Rb2CrF5 in P4/mmm (+4.5% biaxial strain in the (001) plane) was studied in HSE03, where its calculated bandgap energy equals 4.91 eV. Ba4Sr2ZrO8 in I4/mmm was studied in DD-RSH-CAM+SOC, where its calculated bandgap energy equals 5.50 eV. Within evGW0@PBEsol, AlGeO3 in P-31m, No. 162 (at 5 GPa) is found to have a calculated bandgap energy of 6.65 eV. Within HSE, SrIn2O4 in C2 is found to have a calculated bandgap energy of 2.72 eV. Experiment gives SrIn2O4 (tunnel structure, Pnma) a band gap of 3.6 eV. WOBr3 in C2/m, No. 12 was studied in r²SCAN, where its calculated bandgap energy equals 0.00 eV. Hf3ScN4 in Pm-3m, No. 221 was studied in r²SCAN, where its calculated bandgap energy equals 0.00 eV. Ni4AuPdRh2Ge4 in I4mm, No. 107 (-0.8% biaxial strain in the (001) plane) was studied in HSEsol, where its calculated bandgap energy equals 0.00 eV. Sr3Zn3Bi2AsH3 in R3 was studied in HSE, where its calculated bandgap energy equals 1.45 eV.